Simulation summary

compound & system & functional & remark & shortest B–O separation, defect charge -1 [Å] & B dopant offset from the lattice site at q = -1 [Å] \\
\hline
argutite (germanium(IV) oxide) & point defect B_Ge & DD-RSH-CAM & this charge state isn't settled & 1.40 & 1.01 \\